DFT results

Crystal	System	Theory	Remark	Result
non-crystalline HfO2 with 6.7 surface OH groups per square nanometer	reaction O-H* + HfCl4 → O-HfCl3* + HCl at a full inhibitor layer of butanethiol (bound by BuSH + OH* → C4H9S* + H2O; 3.3 per nm²), lateral cell area 1.19 nm², under 10 Pa of gas	transition-state theory on rev-vdW-DF2//r²SCAN+rVV10	not checked against measurements; from a constrained structure, not a true saddle; one patch of a glass that a learned potential made; with estimated vibrations	log₁₀ of the net reaction rate per surface site (s⁻¹) at 150 °C, side reactions ignored 4.1; log₁₀ of the net reaction rate per surface site (s⁻¹) at 250 °C, side reactions ignored 3.8; log₁₀ of the net reaction rate per surface site (s⁻¹) at 350 °C, side reactions ignored 3.2
non-crystalline SiO2 with 4.1 surface OH groups per square nanometer	reaction O-H* + Ru(EtCp)(dmpd) → O-Ru(EtCp)* + Hdmpd (Ru(EtCp)(dmpd) = (2,4-dimethylpentadienyl)(ethylcyclopentadienyl)ruthenium) at a full inhibitor layer of bis(dimethylamino)dimethylsilane (bound by SiMe2(NMe2)2 + H* → SiC4H12N* + C2H7N; 2.1 per nm²), less one molecule per cell,, lateral cell area 1.45 nm², under 10 Pa of gas	transition-state theory on rev-vdW-DF2//r²SCAN+rVV10	not checked against measurements; from a constrained structure, not a true saddle; one patch of a glass that a learned potential made; the reference layer relaxed to a lower form; the slab has a lower form; with estimated vibrations	log₁₀ of the net reaction rate per surface site (s⁻¹) at 150 °C, side reactions ignored -9.6; log₁₀ of the net reaction rate per surface site (s⁻¹) at 250 °C, side reactions ignored -6.8; log₁₀ of the net reaction rate per surface site (s⁻¹) at 350 °C, side reactions ignored -5.2
clean (0001) surface of ruthenium	reaction Ti(NMe2)4 → Ti(NMe2)3* + NMe2* (Ti(NMe2)4 = tetrakis(dimethylamido)titanium) at a full inhibitor layer of (dimethylamino)trimethylsilane (bound by SiMe3(NMe2) → SiC5H14N* + ½ H2; 1.9 per nm²), lateral cell area 1.57 nm², under 10 Pa of gas	transition-state theory on optB88-vdW//r²SCAN+rVV10	not checked against measurements; from a constrained structure, not a true saddle; the inhibitors move aside, over an unknown barrier; the product can fall back, so it assumes a further step that takes 1 s; the top may be a constrained point on the way into the layer; with estimated vibrations	log₁₀ of the net reaction rate per surface site (s⁻¹) at 150 °C, side reactions ignored -18.2; log₁₀ of the net reaction rate per surface site (s⁻¹) at 250 °C, side reactions ignored -18.6; log₁₀ of the net reaction rate per surface site (s⁻¹) at 350 °C, side reactions ignored -18.9
clean (110) surface of molybdenum	reaction Mo(NtBu)2(NMe2)2 → Mo(NtBu)(NMe2)2* + NtBu* (Mo(NtBu)2(NMe2)2 = bis(tert-butylimido)bis(dimethylamido)molybdenum) at a full inhibitor layer of 3-hexyne (bound by hexyne → C6H9* + ½ H2; 3.3 per nm²), less one molecule per cell,, lateral cell area 1.54 nm², under 10 Pa of gas	transition-state theory on rev-vdW-DF2//r²SCAN+rVV10	not checked against measurements; a higher saddle may lie on the way; from a constrained structure, not a true saddle; the inhibitors move aside, over an unknown barrier; the product can fall back, so it assumes a further step that takes 1 s; with estimated vibrations	log₁₀ of the net reaction rate per surface site (s⁻¹) at 150 °C, side reactions ignored -35.7; log₁₀ of the net reaction rate per surface site (s⁻¹) at 250 °C, side reactions ignored -30.1; log₁₀ of the net reaction rate per surface site (s⁻¹) at 350 °C, side reactions ignored -27.0
hydroxylated monoclinic ZrO2(-111), with 4.5 bridging OH per nm²	reaction O-H* + MoO2Cl2 → O-MoO2Cl* + HCl at a full inhibitor layer of butylphosphonic acid (bound by BuPO3H2 + OH* → PC4H10O3* + H2O; 4.5 per nm²), 1.33 nm² cell, gas at 10 Pa	transition-state theory on HSE06-D3(BJ)//r²SCAN+rVV10	not checked against measurements; from a constrained structure, not a true saddle; the final products' energy is unknown; the reference layer relaxed to a lower form; with estimated vibrations	log₁₀ of the net reaction rate per surface site (s⁻¹) at 250 °C, side reactions ignored -30.6; log₁₀ of the net reaction rate per surface site (s⁻¹) at 400 °C, side reactions ignored -24.1; log₁₀ of the net reaction rate per surface site (s⁻¹) at 550 °C, side reactions ignored -20.0
amorphous TiO2 with 4.1 OH per nm²	reaction Hf(OiPr)4 → Hf(OiPr)3* + OiPr* (Hf(OiPr)4 = tetraisopropoxohafnium), 1.46 nm² cell, gas at 10 Pa	transition-state theory on rev-vdW-DF2//r²SCAN+rVV10	this method missed its lab check on sticking probabilities; a lower path may exist; one patch of a glass that a learned potential made; the product can fall back, so it assumes a further step that takes 1 s	log₁₀ of the net reaction rate per surface site (s⁻¹) at 150 °C, side reactions ignored -4.7; log₁₀ of the net reaction rate per surface site (s⁻¹) at 250 °C, side reactions ignored -3.5; log₁₀ of the net reaction rate per surface site (s⁻¹) at 350 °C, side reactions ignored -3.3; log₁₀ of the net reaction rate per surface site (s⁻¹) at 450 °C, side reactions ignored -5.2
clean (110) surface of tungsten	reaction Hf(MeCp)2Me(OMe) → C14H19HfO* + H* (by C-H scission; Hf(MeCp)2Me(OMe) = methoxo(methyl)bis(methylcyclopentadienyl)hafnium) at a full inhibitor layer of butylphosphonic acid (bound by BuPO3H2 → PC4H10O3* + ½ H2; 5.4 per nm²), less one molecule per cell,, lateral cell area 1.48 nm², under 10 Pa of gas	transition-state theory on rev-vdW-DF2//r²SCAN+rVV10	not checked against measurements; from a constrained structure, not a true saddle; the final products' energy is unknown; the reference layer relaxed to a lower form; with estimated vibrations	log₁₀ of the net reaction rate per surface site (s⁻¹) at 150 °C, side reactions ignored -52.7; log₁₀ of the net reaction rate per surface site (s⁻¹) at 250 °C, side reactions ignored -43.4; log₁₀ of the net reaction rate per surface site (s⁻¹) at 350 °C, side reactions ignored -37.1
H/O/TiN(111) with a full O layer on the next-layer N sites and an H:O ratio of 1:3, H sitting on O	reaction [C5H13O2Si]* + Ru(tmm)(CO)3 → [C5H13O2Si]Ru(tmm)(CO)2* + CO (Ru(tmm)(CO)3 = tricarbonyl(trimethylenemethane)ruthenium) at a full inhibitor layer of trimethoxy(propyl)silane (bound by Si(nPr)(OMe)3 + H* → SiC5H13O2* + CH4O; 1.8 per nm²), lateral cell area 1.62 nm², under 10 Pa of gas	transition-state theory on optB88-vdW//r²SCAN+rVV10	not checked against measurements; with estimated vibrations	log₁₀ of the net reaction rate per surface site (s⁻¹) at 150 °C, side reactions ignored -15.4; log₁₀ of the net reaction rate per surface site (s⁻¹) at 250 °C, side reactions ignored -12.5; log₁₀ of the net reaction rate per surface site (s⁻¹) at 350 °C, side reactions ignored -10.5
non-crystalline Si3N4 with 4.3 surface NH2 and 4.3 surface NH per square nanometer	reaction N-H* + RuCpEt(CO)2 → N-RuEt(CO)2* + CpH (RuCpEt(CO)2 = dicarbonyl(cyclopentadienyl)(ethyl)ruthenium) at a full inhibitor layer of acetylacetone (enol) (bound by Hacac + NH2* → C5H7O2* + NH3; 3.4 per nm²), lateral cell area 1.16 nm², under 10 Pa of gas	transition-state theory on rev-vdW-DF2//r²SCAN+rVV10	not checked against measurements; from a constrained structure, not a true saddle; its edge-sharing tetrahedra may be unusually reactive; one patch of a glass that a learned potential made; the final products' energy is unknown; the slab has a lower form; with estimated vibrations	log₁₀ of the net reaction rate per surface site (s⁻¹) at 150 °C, side reactions ignored -62.1; log₁₀ of the net reaction rate per surface site (s⁻¹) at 250 °C, side reactions ignored -50.6; log₁₀ of the net reaction rate per surface site (s⁻¹) at 350 °C, side reactions ignored -42.7
Si0.5Ge0.5(100)(2×1) at 1 ML H coverage (one H on each dimer atom)	reaction Ge-H* + Si2H6 → Ge-SiH3* + SiH4, lateral cell area 1.22 nm², under 10 Pa of gas	transition-state theory on optB88-vdW//r²SCAN+rVV10	r2SCAN+rVV10 missed its lab check on sticking probabilities; one random arrangement of the alloy; with estimated vibrations	log₁₀ of the net reaction rate per surface site (s⁻¹) at 150 °C, side reactions ignored -19.1; log₁₀ of the net reaction rate per surface site (s⁻¹) at 250 °C, side reactions ignored -15.3; log₁₀ of the net reaction rate per surface site (s⁻¹) at 350 °C, side reactions ignored -12.6; log₁₀ of the net reaction rate per surface site (s⁻¹) at 450 °C, side reactions ignored -10.7
non-crystalline Al2O3 with 7.2 surface OH groups per square nanometer	reaction Mo(CO)6 → Mo(CO)5* + CO at a full inhibitor layer of aniline (bound by aniline + OH* → C6H6N* + H2O; 4.5 per nm²), lateral cell area 1.11 nm², under 10 Pa of gas	transition-state theory on ωB97M-V//r²SCAN+rVV10	not checked against measurements; from a constrained structure, not a true saddle; one patch of a glass that a learned potential made; the final products' energy is unknown; the slab has a lower form; with estimated vibrations	log₁₀ of the net reaction rate per surface site (s⁻¹) at 150 °C, side reactions ignored -87.8; log₁₀ of the net reaction rate per surface site (s⁻¹) at 250 °C, side reactions ignored -71.1; log₁₀ of the net reaction rate per surface site (s⁻¹) at 350 °C, side reactions ignored -59.7
bare C54-TiSi2(001)	reaction EtOH → C2H5O* + H* (by C-H scission, with further changes of bonds; EtOH = ethanol), 1.57 nm² cell, gas at 10 Pa	transition-state theory on rev-vdW-DF2//r²SCAN+rVV10	this method missed its lab check on sticking probabilities; assumes that the H is carried off; other bonds change too; the slab has a lower form; with estimated vibrations	log₁₀ of the net reaction rate per surface site (s⁻¹) at 150 °C, side reactions ignored -0.3; log₁₀ of the net reaction rate per surface site (s⁻¹) at 250 °C, side reactions ignored 0.5; log₁₀ of the net reaction rate per surface site (s⁻¹) at 350 °C, side reactions ignored 0.6; log₁₀ of the net reaction rate per surface site (s⁻¹) at 450 °C, side reactions ignored 0.7